First-principles data

formula  space group  case  method  remark  result
(010)-oriented Hf3PdC surface  Cmcm  -  r2SCAN  -  work function Φ 4.04 eV
Hg3TeS2  C2  -  HSE06  -  theoretical E_g^dir 1.38 eV
CuGeSiP3  Cm  (010) surface, sites: 1  RPA, on RPBE's structures  -  adsorption energy of CO in the random phase approximation -0.36 eV
Al2GeTe  Pna21  -  HSE06  -  formation energy from the elements -0.27 eV atom⁻¹
Ca4Sb2O9  P-3c1  -  HSE06  -  theoretical E_g^dir 4.94 eV
TaSi  Immm  temperature: 1600  PET-MAD  -  max(α_a, α_b, α_c) − min(α_a, α_b, α_c) for 300–1600 K (MD, universal ML potential) 24.8 ppm/K
Sm3Au3Sb4  I-43d  (310) surface  r2SCAN  may be polar  surface energy 1.01 J/m²
Zn3N2  Ia-3  interstitial Al  r2SCAN  -  Δμ_tot of the cell upon incorporation of a single Al atom 0.00 μ_B